MACE-MPA-0 (machine-learned potential) predicts that a V_{Ga} (q = 0) center (site 1 of 5) in Ga5AlSb6 (space group #156) (36-atom supercell, referenced to the pure elements) has an E_form of 1.46 eV.
PET-OMat-S (machine-learned potential) predicts that the (010) HfZrWN3 surface (space group #44) (8.9 Å thin film) has a surface energy of 0.97 J m-2.
DFT-PBEsol gives a H_{i} (q = 0) center in rhombohedral antimony (periodic cell with 32 atoms) a largest displacement magnitude among host-lattice atoms of 0.228 angstrom.
DFT-PBE predicts that Br substituting for Se in a sheet of HfSe2 (4.17% Br) has an E_vac − E_F of 4.92 eV.
PET-OMat-S (machine-learned potential) gives a V_{Ga} (q = 0) center (next to 1 As and 3 Sb) in Ga3Al2As2Sb3 (space group #8) (30-atom supercell, referenced to the pure elements) an E_form of 2.00 eV.
MACE-MPA-0 (machine-learned potential) gives a Se_{Hg} (q = 0) center in HgZnSeTe (space group #160) (28-atom supercell, referenced to the pure elements) an E_form of 0.74 eV.
DFT-PBEsol predicts that a Ge_{Si} center (next to 3 Co, 1 Ni and 6 Si) in CoNi2Si6 (space group #164) (substituted fraction x = 1/24) has a substitution energy of 0.74 eV.
PBE0@PBE predicts that the (0001) surface of alpha-quartz GeO2 (space group P3221) (7.6 Å film) has an electron affinity χ of 4.82 eV.